Computed values

* α-cristobalite SiO2(101) with 4.9 single silanols per nm², band of the twist of CH2 bonded to two C (mixed with the rock of CH3 bonded to C; bend of CH bonded to two C and Ru; one mode per cell) at the reacting site after the step O-H* + Ru(EtCp)(dmpd) → O-Ru(EtCp)* + Hdmpd (dmpd = 2,4-dimethylpentadienyl), 1.6 nm² cell: rev-vdW-DF2 (remark: not checked against measurements; the product may have lower forms) infrared intensity I⊥ (per cell, field perpendicular to the surface plane) 1.0 km/mol
* β-Si₃N₄(0001) with surface densities of 6.0 nm⁻² for NH₂ and 6.0 nm⁻² for NH, band of the antisymmetric N-H stretch of weakly hydrogen-bonded NH2 bonded to Si (one mode per cell) at the reacting site after the step N-H* + SiMe2(NMe2)2 → N-SiMe2(NMe2)* + HNMe2, cell covering 1.5 square nanometres: GGA-PBEsol (remark: not checked against measurements; the product may have lower forms; rough, from few k-points) in-plane IR intensity per cell (x + y) 190 km/mol
* otherwise hydrogen-covered silicon (110) face, band of the twist of SiH2 bonded to two Si (mixed with the rock of SiH3 bonded to Si; one mode per cell) at the reacting site before the step Si2H5* → SiH* + SiH4(g) (at two bonded surface atoms (Si-Si2H5 and Si-H)), cell covering 1.3 square nanometres: r2SCAN+rVV10 (remark: not checked against measurements; this method's intensities are noisy on Si and Ge, and weak ones by twofold or more) infrared intensity I⊥ (per cell, field perpendicular to the surface plane) 4.3 km/mol
* hydroxylated monoclinic HfO₂(-111) with terminal and bridging OH densities of 2.3 and 2.3 nm⁻² respectively, band of the antisymmetric Hf-O stretch of O bonded to C and two Hf (mixed with the skeletal bend at Hf bonded to seven O; one mode per cell) at the reacting site after the step O-H* + Hf(OMe)4 → O-Hf(OMe)3* + MeOH, cell covering 1.3 square nanometres: rev-vdW-DF2 (remark: not checked against measurements; the product may have lower forms; less sure, as it couples to atoms that were held) infrared intensity I⊥ (per cell, field perpendicular to the surface plane) 19 km/mol